Task: estimate the rev-vdW-DF2 result for an ordered monolayer of the phosphonic acid C6H7O3P (R-PO(OH)2 → RPO3H* + ½ H2, R = phenyl) on bare W(110) (3.54 molecules per nm², 1 per cell) (remark: this kind of calculation missed its lab check; such tilts were far too large).
Answer: chain tilt with respect to the substrate normal 37 deg

Q: What does rev-vdW-DF2 give for an ordered monolayer of the thiol C11H24S (R-SH → RS* + H*, R = undecyl, H* on a surface anion) on clean monoclinic HfO2(001) (molecules packed at 3.79 per nm², 1 to a cell) (remark: this kind of calculation missed its lab check; such tilts were far too large)?
A: The chain tilt with respect to the substrate normal is 49 deg.